Simulation summary

Compound	Space group	Method	Result
Ba3 P4 Pd4	C2/m, No. 12	r2SCAN	⟨q_Bader⟩(Ba) 1.29 e; ⟨q_Bader⟩(Pd) -0.32 e; ⟨q_Bader⟩(P) -0.65 e
Ni2 Sc2 Y1	P4/mbm, No. 127	r2SCAN	resistivity–mean free path product along the worst axis 25.0 ×10⁻¹⁶ Ω m²
Pd1 Sr10	C2/m, No. 12	r2SCAN	4d orbital population per Pd atom (occupied states) 9.7; Pd 4d-band center vs. EF (occupied states) -3.10 eV
CaYGa	Pnma	r2SCAN	resistivity–mean free path product along the worst axis 278 ×10⁻¹⁶ Ω m²
La8RuAu2	C2/m	r2SCAN	5d orbital population per Au atom (occupied states) 9.5; Au 5d-band center vs. EF (occupied states) -4.90 eV
Li1 Na2 Np3 Se6	C2/m, No. 12	r2SCAN+rVV10	electron effective mass along the a axis 0.32 m_0; effective mass of electrons along the crystallographic b axis 0.39 m_0; out-of-plane (⊥ ab) electron effective mass m* 0.63 m_0
Ba2RhPt3As4	P-4m2	r2SCAN	width of the energy range where the principal components of Re ε differ in sign 0.00 eV; mean imaginary part of the interband dielectric function from 800 to 2500 nm 23
Hf1 In1 S2	R-3m, No. 166	r2SCAN	cell volume per atom 25 Å^3/atom
Cl6 Cs3 Rh1	C2/m, No. 12	r2SCAN+rVV10	Vzz(Rh) 0.75 ×10²¹ V/m²; Rh-site field-gradient asymmetry parameter 0.15
Cr1 F8 Sr2	C2/m, No. 12	r2SCAN+U	Curie-Weiss temperature θCW -0.96 K
Bi1 Pd2 Y2	P4/mbm, No. 127	r2SCAN	CIELAB lightness 77; a* coordinate in CIELAB color space 0.00; CIE 1976 b* coordinate -1; C* value in CIELAB color space 1
Cr1 F4 Na1	P21/c, No. 14	r2SCAN+U	E(VB) − E(VB−1) in the spin channel of the valence-band maximum 0.01 eV
Ge4 Hf1 Sc1	Amm2, No. 38	r2SCAN	width of the energy range where the principal components of Re ε differ in sign 0.00 eV; mean imaginary part of the interband dielectric function from 800 to 2500 nm 37
Ba1 In2 Sn2 Sr1	P63/mmc, No. 194	r2SCAN	5p orbital population per Ba atom (occupied states) 6.0; Ba 5p-band center vs. EF (occupied states) -14.49 eV; 5s orbital population per In atom (occupied states) 1.3; In 5s-band center vs. EF (occupied states) -6.23 eV; 5p orbital population per In atom (occupied states) 2.3; In 5p-band center vs. EF (occupied states) -3.06 eV
Ca2 Co4 Ga2 La1	C2/m, No. 12	r2SCAN	resistivity–mean free path product along the worst axis 44.0 ×10⁻¹⁶ Ω m²; current spin polarisation P 63 %
lithium hydrogen selenite	P212121, No. 19	r2SCAN	bulk modulus 24 GPa